Calculated properties

According to AFQMC on the volume (with the RPA's size correction), K$_2$BC$_3$N$_3$ (space group Fdd2, no. 43) has a bulk modulus by AFQMC of 28 GPa, a volume by AFQMC of 17.41 Å³ per atom and a correction by AFQMC to the volume of -1.9 %.
At the AFQMC on the volume (with the RPA's size correction) level, CaCuSF (space group P4/nmm, no. 129) shows a bulk modulus by AFQMC of 71 GPa, a volume by AFQMC of 15.10 Å³ per atom and a correction by AFQMC to the volume of 0.7 %.